Calculated properties

Crystal, Case, Functional, r(N-C) [Å], r(N-Si) [Å], Height relative to the topmost heavy atom of the surface before adsorption [Å]
pristine Al(111), "N atom (bonded to 2 C and Si) of intact adsorbed SiMe2(NMe2)2, surface coverage 0.91 nm⁻²", r2SCAN+rVV10, 1.45, 1.72, 5.6